DFT results

Compound & Symmetry & Case & Theory & Formation energy E$_f$ [eV] \\
\hline
IrBiSb (iridium bismuth antimonide) & #2 & neutral Bi$_{Sb}$ center, relative to the pure elements, supercell of 36 atoms & MACE-MPA-0 (machine-learned potential) & 0.63 \\